First-principles data

When the H2O2* → 2 OH* step on Ir(111) bearing an adlayer of 2.9 CH2CHCH2/nm² (1.03 nm² cell) is calculated with rev-vdW-DF2, the O–O separation in the transition state of the bond undergoing scission is 1.63 Å, the abs(ν_imag) at the TS, rigid slab is 319 cm⁻¹, the net Bader charge of the adsorbate at the transition state is -0.18 e and the ΔE_ZPE‡ for the forward reaction is -0.04 eV.